First-principles data

Compound; Case; Functional; Remark; Result
wurtzite GaN with Zn on 8.33% of the cation sites and Si on 8.33% of the cation sites; (0001) film at 0% biaxial strain, one quasi-random Ga40Zn4Si4N48 cell, lowest unconstrained path found for polarization reversal in 48 formula units; r2SCAN+rVV10; -; "volume per cation site (at the transition state) 22.78 Å³; c/a ratio (at the transition state) 1.664; calculated band gap (at the transition state) 2.0 eV"
In-doped antipolar orthorhombic Pbca HfO2 with 6.25% In on the cation sites and 1.56% charge-compensating O vacancies on the O sites; film constrained in plane to the (111) net of the polar phase, biaxially strained by -2%, own lowest-energy orientation, alloy modeled by one Hf30In2O63 SQS; r2SCAN+rVV10; -; "volume per cation site 32.29 Å³; mean in-plane stress (positive if tensile) -8.6 GPa"
polar orthorhombic (Pca21) ZrO2; clamped to the polar phase's (011) plane at +1% biaxial strain, in its own lowest orientation; r2SCAN+rVV10; -; "volume per cation site 34.29 Å³; mean in-plane stress (positive if tensile) 3.4 GPa"
polar orthorhombic (Pca21) ZrO2 with uncompensated vacancies on 1.56% of the O sites; (001) film at +2% biaxial strain, Zr32O63 cell, uniform polarization reversal with the polar and spacer layers swapping roles; r2SCAN+rVV10; -; "volume per cation site (at the transition state) 35.04 Å³; calculated band gap (at the transition state) 1.4 eV"
polar orthorhombic (Pca21) ZrO2 with Sr on 3.12% of the cation sites and Nb on 6.25% of the cation sites; cell and ions relaxed to zero stress, single Zr29Nb2SrO64 SQS cell; r2SCAN+rVV10; -; "volume per cation site 34.04 Å³; mean polar displacement of the anions from their fluorite sites 0.289 Å"
Ce-doped polar orthorhombic Hf0.5Zr0.5O2 (Pca2₁) with Ce on 12.5% of cation sites; film orientation (111), biaxial strain +2%, one Hf14Zr14Ce4O64 SQS, switching path: uniform, polar ↔ spacer layer swap; r2SCAN+rVV10; "the band's highest image may be no saddle; another path to the same state is lower"; "volume per cation site (at the transition state) 36.61 Å³; calculated band gap (at the transition state) 2.4 eV"
Mg/Zr co-substituted wurtzite AlN with cation-site fractions of 16.7% Mg and 16.7% Zr; (0001) film, +3% biaxial strain, one Al32Mg8Zr8N48 SQS, lowest-barrier unconstrained switching path found, 48 f.u.; r2SCAN+rVV10; -; "volume per cation site (at the transition state) 23.22 Å³; c/a ratio (at the transition state) 1.439; calculated band gap (at the transition state) 2.1 eV"
Zn-doped polar orthorhombic Hf0.5Zr0.5O2 (Pca2₁) with Zn on 3.12% of cation sites and charge-compensating vacancies on 1.56% of O sites; film orientation (001), biaxial strain -2%, one Zr16Hf15ZnO63 SQS, switching path: uniform, polar ↔ spacer layer swap; r2SCAN+rVV10; -; "volume per cation site (at the transition state) 32.61 Å³; calculated band gap (at the transition state) 4.2 eV"
polar orthorhombic (Pca21) HfO2 with Sr on 6.25% of the cation sites and W on 6.25% of the cation sites; σ = 0, Hf28Sr2W2O64 SQS (one configuration), lowest path found for P reversal of 32 f.u., no constraint on the path; r2SCAN+rVV10; the saddle is unconfirmed; "volume per cation site (at the transition state) 33.99 Å³; calculated band gap (at the transition state) 3.0 eV"
wurtzite AlN with Zn on 16.7% of the cation sites and Zr on 16.7% of the cation sites; (0001) film at +3% biaxial strain, one quasi-random Al32Zn8Zr8N48 cell, lowest unconstrained path found for polarization reversal in 48 formula units; r2SCAN+rVV10; -; "volume per cation site (at the transition state) 23.39 Å³; c/a ratio (at the transition state) 1.480; calculated band gap (at the transition state) 2.0 eV"
tetragonal (P42/nmc) phase of HfO2 doped with Ag on 6.25% of cation sites, with 4.69% of the O sites vacant for charge compensation; cell and ions relaxed to zero stress, single Hf30Ag2O61 SQS cell; r2SCAN+rVV10; the tetragonal cell is distorted, and is tetragonal only on average; volume per cation site 33.15 Å³
layered hexagonal (held flat) GaN with In on 8.33% of the cation sites; clamped to the wurtzite phase's (0001) plane at +1% biaxial strain, one quasi-random Ga44In4N48 cell; r2SCAN+rVV10; -; "volume per cation site 22.73 Å³; c/a ratio 1.545; mean in-plane stress (positive if tensile) -13.1 GPa"
Er-doped polar orthorhombic Hf0.5Zr0.5O2 (Pca2₁) with Er on 6.25% of cation sites and charge-compensating vacancies on 1.56% of O sites; film constrained in plane to the (111) net of the polar phase, biaxially strained by -2%, own lowest-energy orientation, alloy modeled by one Hf15Zr15Er2O63 SQS; r2SCAN+rVV10; -; "volume per cation site 33.13 Å³; mean in-plane stress (positive if tensile) -7.8 GPa"
antipolar orthorhombic (Pbca) ZrO2 with Ti on 12.5% of the cation sites; clamped to the polar phase's (001) plane at -2% biaxial strain, in its own lowest orientation, one quasi-random Zr28Ti4O64 cell; r2SCAN+rVV10; -; "volume per cation site 33.08 Å³; mean in-plane stress (positive if tensile) 1.5 GPa"
polar orthorhombic (Pca21) Hf0.5Zr0.5O2 with Y on 3.12% of the cation sites and P on 3.12% of the cation sites; stress-free, one quasi-random Hf15Zr15YPO64 cell; r2SCAN+rVV10; -; "volume per cation site 33.77 Å³; mean polar displacement of the anions from their fluorite sites 0.257 Å"
sphalerite-structure ZnS:Mg (8.33 at.% of cations); cell and ions relaxed to zero stress, single Zn44Mg4S48 SQS cell; r2SCAN+rVV10; -; volume per cation site 39.19 Å³
zinc blende AlN with Ga on 16.7% of the cation sites and Gd on 16.7% of the cation sites; stress-free, one quasi-random Al32Ga8Gd8N48 cell; r2SCAN+rVV10; -; volume per cation site 23.35 Å³
Ca/Nb co-doped rocksalt GaN with 25% Ca and 12.5% Nb on the cation sites; cell and ions relaxed to zero stress, single Ga30Ca12Nb6N48 SQS cell; r2SCAN+rVV10; -; volume per cation site 23.11 Å³
antipolar orthorhombic (Pbca) HfO2 with Sn on 6.25% of the cation sites; clamped to the polar phase's (111) plane at 0% biaxial strain, in its own lowest orientation, one quasi-random Hf30Sn2O64 cell; r2SCAN+rVV10; -; "volume per cation site 32.97 Å³; mean in-plane stress (positive if tensile) 1.2 GPa"
Nd-doped polar orthorhombic ZrO2 (Pca2₁) with Nd on 6.25% of cation sites and charge-compensating vacancies on 1.56% of O sites; (001) film, -2% biaxial strain, one Zr30Nd2O63 SQS, lowest-barrier unconstrained switching path found, 32 f.u.; r2SCAN+rVV10; 4f levels left out; "volume per cation site (at the transition state) 33.45 Å³; calculated band gap (at the transition state) 4.0 eV"
wurtzite AlN with Mg on 25% of the cation sites and Ge on 25% of the cation sites; stress-free, one quasi-random Al24Mg12Ge12N48 cell, lowest unconstrained path found for polarization reversal in 48 formula units; r2SCAN+rVV10; -; "volume per cation site (at the transition state) 22.47 Å³; c/a ratio (at the transition state) 1.608; calculated band gap (at the transition state) 2.3 eV"
polar orthorhombic (Pca21) HfO2 with Y on 6.25% of the cation sites and Nb on 6.25% of the cation sites; film constrained in plane to the (001) net of the polar phase, biaxially strained by -2%, own lowest-energy orientation, alloy modeled by one Hf28Y2Nb2O64 SQS; r2SCAN+rVV10; -; "volume per cation site 33.28 Å³; mean in-plane stress (positive if tensile) -0.7 GPa"
wurtzite AlN with Ca on 8.33% of the cation sites and Hf on 8.33% of the cation sites; (0001) film at 0% biaxial strain, one quasi-random Al40Ca4Hf4N48 cell, lowest unconstrained path found for polarization reversal in 48 formula units; r2SCAN+rVV10; -; "volume per cation site (at the transition state) 22.64 Å³; c/a ratio (at the transition state) 1.591; calculated band gap (at the transition state) 3.1 eV"
zinc blende GaN with Mg on 8.33% of the cation sites and Sn on 8.33% of the cation sites; stress-free, one quasi-random Ga40Mg4Sn4N48 cell; r2SCAN+rVV10; -; volume per cation site 23.42 Å³
Gd-doped antipolar orthorhombic Pbca HfO2 with 6.25% Gd on the cation sites and 1.56% charge-compensating O vacancies on the O sites; film constrained in plane to the (111) net of the polar phase, biaxially strained by -2%, own lowest-energy orientation, alloy modeled by one Hf30Gd2O63 SQS; r2SCAN+rVV10; -; "volume per cation site 32.67 Å³; mean in-plane stress (positive if tensile) -8.1 GPa"
Zn/Hf co-substituted wurtzite Al0.67Sc0.33N with cation-site fractions of 4.17% Zn and 4.17% Hf; zero stress, single Al28Sc16Hf2Zn2N48 SQS, homogeneous polarization switching via the nonpolar h-BN-like phase; r2SCAN+rVV10; -; "volume per cation site (at the transition state) 22.50 Å³; c/a ratio (at the transition state) 1.290; calculated band gap (at the transition state) 1.9 eV"
lanthanum and tantalum co-doped Hf0.5Zr0.5O2, antipolar orthorhombic phase (Pbca), at 6.25% and 6.25% of cation sites, respectively; film constrained in plane to the (001) net of the polar phase, biaxially strained by +2%, own lowest-energy orientation, alloy modeled by one Hf14Zr14La2Ta2O64 SQS; r2SCAN+rVV10; -; "volume per cation site 34.59 Å³; mean in-plane stress (positive if tensile) 7.6 GPa"